First-principles data

At the DD-PBE0 on HSE06 geometries level, a nitrogen–magnesium defect pair (N_O–Mg_Al) in theta-Al2O3 (charge +1, spin 1/2, on the O site with 3 Al at a mean 1.83 Å and the Al site with 6 O at a mean 1.93 Å, about C1 symmetry, nucleus: O with 1 N at 1.38 Å and 2 Al at 1.86 to 2.23 Å, 1.38 Å from the atom with the most spin) shows a ¹⁷O hyperfine coupling (A_xx + A_yy + A_zz)/3 of -26.1 MHz, an axial component of the ¹⁷O hyperfine tensor, (A∥ − A_iso)/2 of -35.2 MHz, a ¹⁷O C_Q of -12.0 MHz and a net spin within the atom's Voronoi cell of 0.184 electrons.
At the DFT-HSE06 level, a nitrogen–gallium defect pair (N_O–Ga_Hf) in ordered Hf0.5Zr0.5O2 (Pc, no. 7) (polar orthorhombic phase, Hf and Zr in alternate (001) planes, charge -1, spin 1/2, on the O site with 2 Hf and 1 Zr at a mean 2.11 Å, about C1 symmetry, nucleus: O with 2 Hf at 2.03 to 2.16 Å and 1 Zr at 2.16 Å, 2.68 Å from the atom with the most spin) (remark: this charge is never the stable one) shows a ¹⁷O hyperfine coupling (A_xx + A_yy + A_zz)/3 of -15.5 MHz, an axial component of the ¹⁷O hyperfine tensor, (A∥ − A_iso)/2 of -7.49 MHz, a ¹⁷O C_Q of 1.60 MHz, a η_EFG of 0.51, a net spin within the atom's Voronoi cell of 0.043 electrons and a s-orbital spin population in the atom's PAW sphere of 0.002 electrons.
According to r²SCAN on HSE06 geometries, a gallium–magnesium defect pair (Ga_i–Mg_Ga) in beta-Ga2O3 (charge +1, spin 1/2, on the Ga site with 6 O at a mean 2.00 Å, about C1 symmetry, nucleus: O with 3 Ga at 1.85 to 1.97 Å, 2.94 Å from the atom with the most spin) (remark: this charge is never the stable one; in a test radical the isotropic part was over 25% off the all-electron value) has a ¹⁷O hyperfine coupling (A_xx + A_yy + A_zz)/3 of -86.3 MHz and an axial component of the ¹⁷O hyperfine tensor, (A∥ − A_iso)/2 of -12.4 MHz.
According to DD-PBE0 on HSE06 geometries, a copper–tin defect pair (Cu_i–Sn_Hf) in monoclinic HfO2 (charge +2, spin 1/2, about C1 symmetry, nucleus: O with 1 Cu at 1.91 Å, 2 Hf at 2.15 to 2.21 Å and 1 Sn at 2.17 Å, 1.91 Å from the atom with the most spin) has a ¹⁷O hyperfine coupling (A_xx + A_yy + A_zz)/3 of -31.7 MHz, an axial component of the ¹⁷O hyperfine tensor, (A∥ − A_iso)/2 of -17.1 MHz and a net spin within the atom's Voronoi cell of 0.093 electrons.
At the r²SCAN on HSE06 geometries level, a vacancy–sodium defect pair (V_Mg–Na_Mg) in rock-salt MgO (charge +1, spin 2, about C2v symmetry, nucleus: O with 4 Mg at 2.02 to 2.21 Å and 1 Na at 2.25 Å, with the most spin, mean of 2 alike) (remark: in a test radical the isotropic part was over 25% off the all-electron value) shows a ¹⁷O hyperfine coupling (A_xx + A_yy + A_zz)/3 of -20.6 MHz and an axial component of the ¹⁷O hyperfine tensor, (A∥ − A_iso)/2 of -24.9 MHz.
According to DFT-HSE06, a vacancy–yttrium defect pair (V_O–Y_Ge) in α-quartz GeO2 (charge 0, spin 1/2, about C1 symmetry, nucleus: O with 2 Ge at 1.76 to 1.78 Å, 2.57 Å from the atom with the most spin) (remark: this charge is never the stable one) has a ¹⁷O hyperfine coupling (A_xx + A_yy + A_zz)/3 of -103 MHz, an axial component of the ¹⁷O hyperfine tensor, (A∥ − A_iso)/2 of -10.3 MHz, a ¹⁷O C_Q of -6.88 MHz, a η_EFG of 0.88, a net spin within the atom's Voronoi cell of 0.085 electrons and a s-orbital spin population in the atom's PAW sphere of 0.012 electrons.
At the r²SCAN on HSE06 geometries level, a vacancy–germanium defect pair (V_O–Ge_Zr) in baddeleyite (ZrO2) (charge +1, spin 1/2, on the O site with 3 Zr at a mean 2.09 Å, about C1 symmetry, nucleus: O with 1 Ge at 1.82 Å and 2 Zr at 2.07 to 2.18 Å, 1.82 Å from the atom with the most spin) (remark: this charge is never the stable one; in a test radical the isotropic part was over 25% off the all-electron value) shows a ¹⁷O hyperfine coupling (A_xx + A_yy + A_zz)/3 of -44.1 MHz and an axial component of the ¹⁷O hyperfine tensor, (A∥ − A_iso)/2 of -12.2 MHz.